When the Al-N pair (Al<sub>Si</sub>–N<sub>O</sub>) in α-quartz SiO<sub>2</sub> (C1 geometry, q = 0) is calculated with HSE06 at r2SCAN's lattice, the mean distance from Al to 3 O neighbours (for the defect's Al) is 1.697 Å and the bond length N-Si (at the defect) is 1.770 Å.